According to rev-vdW-DF2, Rh(110) with one top-layer Rh atom replaced by Cu has a height of Cu above the clean surface's top atoms of 0.00 Å, a displacement of Cu from the lattice site of 0.00 Å, a distance from Cu to the nearest Rh of 2.61 Å, a Bader charge of Cu of 0.15 e and a largest displacement of a host atom of 0.02 Å.
According to rev-vdW-DF2, Cu_Si in MoSi$_{2}$(112) (tetragonal phase, Si termination, depth 0.5 Å) has a height of Cu above the clean surface's top atoms of -0.23 Å, a displacement of Cu from the lattice site of 0.26 Å, a distance from Cu to the nearest Si of 2.33 Å, a distance from Cu to the nearest Mo of 2.71 Å, a Bader charge of Cu of -0.20 e and a largest displacement of a host atom of 0.53 Å.
According to rev-vdW-DF2, a substitutional Cu impurity at a lattice site 5.2 Å beneath the (111) surface of Mo (remark: run without spin, though it may be magnetic) has a height of Cu above the clean surface's top atoms of -5.18 Å, a displacement of Cu from the lattice site of 0.01 Å, a distance from Cu to the nearest Mo of 2.65 Å, a Bader charge of Cu of -0.35 e and a largest displacement of a host atom of 0.05 Å.
At the rev-vdW-DF2 level, one Cu atom filling a single Sc vacancy 4.9 Å beneath the Al/Sc-terminated (111) facet of Al$_{3}$Sc shows a height of Cu above the clean surface's top atoms of -4.57 Å, a displacement of Cu from the lattice site of 0.54 Å, a distance from Cu to the nearest Al of 2.54 Å, a Bader charge of Cu of -0.93 e and a largest displacement of a host atom of 0.12 Å.
At the rev-vdW-DF2 level, Cu in place of one Ru atom 2.2 Å below the Ru/Si-terminated CsCl-type RuSi(110) surface shows a height of Cu above the clean surface's top atoms of -2.18 Å, a displacement of Cu from the lattice site of 0.03 Å, a distance from Cu to the nearest Si of 2.55 Å, a distance from Cu to the nearest Ru of 2.77 Å, a Bader charge of Cu of 0.01 e and a largest displacement of a host atom of 0.20 Å.
At the rev-vdW-DF2 level, a substitutional Cu impurity at a lattice site 4.5 Å beneath the (111) surface of Pd shows a height of Cu above the clean surface's top atoms of -4.53 Å, a displacement of Cu from the lattice site of 0.02 Å, a distance from Cu to the nearest Pd of 2.72 Å, a Bader charge of Cu of 0.28 e and a largest displacement of a host atom of 0.05 Å.
According to rev-vdW-DF2, the CoSi(100) slab with one Cu atom substituted at the Co site 3.0 Å below its Co/Si-terminated surface has a height of Cu above the clean surface's top atoms of -2.98 Å, a displacement of Cu from the lattice site of 0.09 Å, a distance from Cu to the nearest Si of 2.40 Å, a distance from Cu to the nearest Co of 2.61 Å, a Bader charge of Cu of -0.12 e and a largest displacement of a host atom of 0.20 Å.
At the rev-vdW-DF2 level, Cu in place of one Al atom 4.0 Å below the Al-terminated Al3Ta(110) surface shows a height of Cu above the clean surface's top atoms of -3.93 Å, a displacement of Cu from the lattice site of 0.04 Å, a distance from Cu to the nearest Ta of 2.71 Å, a distance from Cu to the nearest Al of 2.77 Å, a Bader charge of Cu of -0.71 e and a largest displacement of a host atom of 0.06 Å.
According to rev-vdW-DF2, a single Cu_Si defect 1.5 Å beneath the Si-terminated CoSi$_{2}$(111) surface (Cu shifts off the site during geometry optimization) has a height of Cu above the clean surface's top atoms of 0.39 Å, a displacement of Cu from the lattice site of 1.85 Å, a distance from Cu to the nearest Si of 2.32 Å, a distance from Cu to the nearest Co of 2.46 Å, a Bader charge of Cu of -0.06 e and a largest displacement of a host atom of 0.22 Å.
According to rev-vdW-DF2, Cu in place of one Ni atom 2.0 Å below the ferromagnetic Ni(111) surface has a height of Cu above the clean surface's top atoms of -2.00 Å, a displacement of Cu from the lattice site of 0.01 Å, a distance from Cu to the nearest Ni of 2.47 Å, a Bader charge of Cu of 0.06 e, a change in the slab's magnetic moment of -1.0 μB and a largest displacement of a host atom of 0.02 Å.